IrLa2As in R-3m was studied in r2SCAN+rVV10, where its density equals 8.26 g cm⁻³, its signed distance to the hull of all other phases (positive above) equals 155 meV per atom, its cohesive energy equals 5.91 eV atom⁻¹ and its DOS at the Fermi level equals 0.01 per eV per atom.
Within DFT (r2SCAN), AuThN in P4/nmm is found to have a density of 12.07 g cm⁻³, a cohesive energy of 6.14 eV atom⁻¹ and a DOS at the Fermi level of 0.034 per eV per atom.
Within DFT (r2SCAN), germanium disulfide in Cmc21 is found to have a density of 3.11 g cm⁻³, a signed distance to the hull of all other phases (positive above) of 38 meV per atom and a cohesive energy of 3.63 eV atom⁻¹. As measured, GeS2 (phase not stated) has a density of 2.94 g/cm³ (287 K) and a cohesive energy of 3.63 eV per atom (heats of formation).
Within DFT (r2SCAN), GaLi4Ge3 in P4/mmm is found to have a density of 4.23 g cm⁻³, a signed distance to the hull of all other phases (positive above) of 70 meV per atom, a cohesive energy of 2.87 eV atom⁻¹ and a DOS at the Fermi level of 0.27 per eV per atom.
Within r2SCAN+rVV10, Pb9Mo2S4 in P-3m1 is found to have a density of 9.59 g cm⁻³, a cohesive energy of 3.81 eV atom⁻¹ and a DOS at the Fermi level of 0.343 per eV per atom.
Within DFT (r2SCAN), magnesium nickel hydride in P41212 is found to have a density of 2.54 g cm⁻³, a signed distance to the hull of all other phases (positive above) of 44 meV per atom and a cohesive energy of 2.74 eV atom⁻¹. Experiment gives Mg2NiH4 (C2/c) a density of 2.685 g/cm³.
N3Br in Pmc21 was studied in vdW-DF2, where its density equals 2.00 g cm⁻³.
Within DFT (r2SCAN), Cd2Th3C in Pmmm is found to have a density of 10.24 g cm⁻³, a signed distance to the hull of all other phases (positive above) of 34 meV per atom, a cohesive energy of 4.86 eV atom⁻¹ and a DOS at the Fermi level of 0.78 per eV per atom.
PtTeSe in P3m1 was studied in r2SCAN+rVV10, where its density equals 9.82 g cm⁻³, its signed distance to the hull of all other phases (positive above) equals 14 meV per atom, its cohesive energy equals 4.20 eV atom⁻¹ and its DOS at the Fermi level equals 0.30 per eV per atom.
Within DFT-PBE, NiAs-type zirconium monotelluride in P63/mmc is found to have a density of 7.54 g cm⁻³, a signed distance to the hull of all other phases (positive above) of 56 meV per atom, a cohesive energy of 5.16 eV atom⁻¹ and a DOS at the Fermi level of 0.37 per eV per atom.
H20Si17O7F14 in P1 was studied in r2SCAN+rVV10, where its density equals 1.68 g cm⁻³, its signed distance to the hull of all other phases (positive above) equals 35 meV per atom and its cohesive energy equals 4.32 eV atom⁻¹.
Within DFT (r2SCAN), W2ZnLi2N4 in P3m1 is found to have a density of 9.70 g cm⁻³, a signed distance to the hull of all other phases (positive above) of 114 meV per atom and a cohesive energy of 5.03 eV atom⁻¹.
Within r2SCAN+rVV10, Ni4SrKAs4 in Cmmm is found to have a density of 5.94 g cm⁻³, a signed distance to the hull of all other phases (positive above) of 17 meV per atom, a cohesive energy of 4.05 eV atom⁻¹ and a DOS at the Fermi level of 0.60 per eV per atom.
Within DFT-PBEsol, BeSc3C4 in Immm is found to have a density of 3.72 g cm⁻³ and a DOS at the Fermi level of 0.30 per eV per atom.
Within rev-vdW-DF2, chlorogermane in Cmc21 is found to have a density of 2.28 g cm⁻³ and a signed distance to the hull of all other phases (positive above) of 84 meV per atom.
Within DFT (r2SCAN), AcRu2In2B in P4/mmm is found to have a density of 9.54 g cm⁻³, a signed distance to the hull of all other phases (positive above) of 37 meV per atom, a cohesive energy of 4.94 eV atom⁻¹ and a DOS at the Fermi level of 0.26 per eV per atom.
Within DFT-PBEsol, trinickel phosphide in R3 is found to have a density of 8.05 g cm⁻³ and a DOS at the Fermi level of 0.50 per eV per atom. Experimentally, Ni3P (I-4) has a density of 7.66 g/cm³ (X-ray).
Within DFT (r2SCAN), InGaTeO6 in P312 is found to have a density of 6.59 g cm⁻³, a signed distance to the hull of all other phases (positive above) of 16 meV per atom and a cohesive energy of 4.34 eV atom⁻¹.
Within DFT (r2SCAN), LiGe2N3 in Cmc21 is found to have a density of 4.86 g cm⁻³, a signed distance to the hull of all other phases (positive above) of -133 meV per atom and a cohesive energy of 4.40 eV atom⁻¹.
Within DFT (r2SCAN), PdBa in Fm-3m is found to have a density of 6.07 g cm⁻³, a signed distance to the hull of all other phases (positive above) of 125 meV per atom, a cohesive energy of 3.53 eV atom⁻¹ and a DOS at the Fermi level of 0.02 per eV per atom.
Within r2SCAN+rVV10, TiTe in P63/mmc is found to have a density of 6.42 g cm⁻³, a signed distance to the hull of all other phases (positive above) of 44 meV per atom, a cohesive energy of 4.49 eV atom⁻¹ and a DOS at the Fermi level of 0.42 per eV per atom.
Within r2SCAN+rVV10, LuRbO2 in R-3m is found to have a density of 7.58 g cm⁻³, a signed distance to the hull of all other phases (positive above) of -116 meV per atom and a cohesive energy of 5.80 eV atom⁻¹. In the lab, LuRbO2 (R-3m) shows a density of 7.6 g/cm³.
MoLa6O12 in R-3 was studied in DFT (r2SCAN), where its density equals 6.12 g cm⁻³, its signed distance to the hull of all other phases (positive above) equals 8 meV per atom and its cohesive energy equals 6.77 eV atom⁻¹.
Within r2SCAN+rVV10, PbN3Br in Pnma is found to have a density of 5.93 g cm⁻³, a signed distance to the hull of all other phases (positive above) of 277 meV per atom and a cohesive energy of 3.86 eV atom⁻¹.